Formula	Case	Functional	Mayer bond order (MBO) of the additional Cl–B bond linking the reactants	Overall charge on the first reactant's atoms by Hirshfeld (stockholder) partitioning [e]	Total spin population on the atoms of the first reactant
post-reactive complex for IrCl3 + BH3 → IrHCl2 + BH2Cl (ligand exchange, gas phase)	multiplicity = 3	ωB97X-D3(BJ)	0.79	0.05	1.82